{"compound": "As4 Hg1 Sc4 Se1", "space_group": "#160", "method": "BLYP", "remark": "doubtful: it includes the strain energy of another functional's geometry", "formation energy [eV/atom]": -0.99}
{"compound": "Cd3 Mg1 S3 Se1", "space_group": "#38", "method": "DFT (r2SCAN)", "formation energy [eV/atom]": -0.98}
{"compound": "As2 Ca3 Hg3 Sb1", "space_group": "#189", "method": "LAK", "remark": "doubtful: it includes the strain energy of another functional's geometry", "formation energy [eV/atom]": -0.43}
{"compound": "C4 Si1 Ta2 V1", "space_group": "#160", "method": "DFT (PBEsol)", "formation energy [eV/atom]": -0.27}
{"compound": "Cu1 La3 Pb1 S7", "space_group": "#173", "method": "PET-OMat-S (machine-learned potential)", "formation energy [eV/atom]": -1.45}
{"compound": "Mo1 S2 Se2 Sn1", "space_group": "#12", "method": "DFT-LDA", "remark": "doubtful: it includes the strain energy of another functional's geometry", "formation energy [eV/atom]": -0.42}
{"compound": "TaIr", "space_group": "P4/nmm", "method": "rSCAN", "remark": "doubtful: it includes the strain energy of another functional's geometry", "formation energy [eV/atom]": -0.42}
{"compound": "SrCaZnP2", "space_group": "Cmc21", "method": "AM05", "formation energy [eV/atom]": -1.03}